Calculated properties

Q: What does r²SCAN+rVV10 give for (Se2S6)(I2) (Cm)?
A: The magnetic moment is 0.00 μ_B/atom.

Task: estimate the r2SCAN result for MnCo2H3 (I41/amd).
Answer: enthalpy of formation -0.01 eV per atom

Q: What does r²SCAN+rVV10 give for orthorhombic NiFeCl$_{4}$ (Imma)?
A: The theoretical density is 3.48 g/cm³ and the energy of cohesion is 3.65 eV per atom.

Q: What does PBE0 give for tetragonal SrPb$_{3}$F$_{8}$ (I4/mmm)?
A: The cell volume per atom is 17.2 Å³/atom.